CaSb2Te4 (space group R-3m, #166), elements: metals by r2SCAN → E_form of the lowest-energy stoichiometric antisite pair -0.05 eV
Rb3TlAu6Se5(10-10) surface (space group P31m, #157) by the study of adsorption in HSE06 (starting from r2SCAN+rVV10's structures) → CO adsorption energy (HSE06) -0.49 eV
Na5Np3O12 (space group P-62m, #189) by r2SCAN (remark: the magnetic order is undecided) → largest local moment 0.62 Bohr magnetons, saturation magnetisation μ_0M_s 0.00 T, abs(P(EF)) 0.00 %, energy of the lowest non-ferromagnetic order relative to the ferromagnetic state -1 meV per magnetic atom
weberite-type Tb3NbO7 by r2SCAN (remark: 4f levels left out) → calculated electronic band gap 3.30 eV
O3-NaCrO2 (space group R-3m, #166) by r2SCAN+rVV10 → volume per atom 10.0 Å³ per atom
Zr4RuPd(103) surface (space group P4/mmm, #123) by r2SCAN → surface energy σ 1.72 J/m^2
MgRuGa2 (space group Cmcm, #63) by r2SCAN → magnetic moment per atom 0.00 μ_B/atom
orthorhombic Ca2Ge by HSE06 with spin-orbit coupling → calculated electronic band gap 0.73 eV
Mn2GaC MAX phase (space group P6_3/mmc, #194) by r2SCAN+rVV10 → bulk modulus B0 171 GPa
W5N6 (space group P6_3/mcm, #193), phosphorus interstitial (P(i)) by r2SCAN → interstitial phosphorus binding energy -4.55 eV, V(host + one P atom) − V(host) 9.9 Å^3, total magnetic moment of the cell with one extra P atom relative to the pristine cell 0.00 Bohr magnetons
Fe2Ga3 (space group P-3m1, #164) by PBEsol → volume per atom 14.1 Å³ per atom
orthorhombic Ba2SiO4 (space group Pnma, #62) by HSE06 → calculated direct gap Eg^dir 6.42 eV, calculated Eg (with SOC) 6.42 eV, calculated density 5.43 g cm⁻³, E_compound − E_competing phases -67 meV atom⁻¹; vs measured: density 5.4 g/cm³